Simulation summary

Compound  Space group  Method  Remark  ΔH_mix relative to Co6Pt2Ni (C2/m) and Co6Pd2Ni (C2/m) [meV/atom]
Co6PdPtNi  Cm, no. 8  vdW-DF2  doubtful: it includes the strain energy of another functional's geometry  -0.791